- hafnium zirconium oxide (HfZrO4) in P-4m2, +1% equibiaxial strain in (001): HSE06@PBE calculated direct band gap 6.215 eV